Calculated properties

compound, symmetry, method, result
TiFeGe, P-62m, r2SCAN, average QTAIM atomic volume of Ti 10.3 Å3; average QTAIM atomic volume of Fe 13.6 Å3; average QTAIM atomic volume of Ge 18.3 Å3
Tb₂GeB₂O₈, Pbcn, r2SCAN, electron mass parallel to the c-axis 0.62 m_e; conduction-band effective mass along b 0.63 m_e; m_e*[100] 0.93 m_e
CaLu₂O₄, Cmcm, r2SCAN + spin-orbit coupling, valence-band spin-splitting energy 0.00 meV; linear spin-splitting coefficient for holes 0.00 eV Å; SOC-induced conduction-band spin splitting 0.00 meV; linear spin-splitting coefficient of the conduction band 0.00 eV Å
gamma-CaCl₂·4H₂O, -, r2SCAN+rVV10 shifted to the HSE06 gap, RI (long-wavelength limit) 1.52; ε_∞ 2.32; real part of the complex refractive index at 589 nm 1.53; long-wavelength refractive-index anisotropy 0.044; birefringence (λ = 589 nm) 0.045; Abbe coefficient 59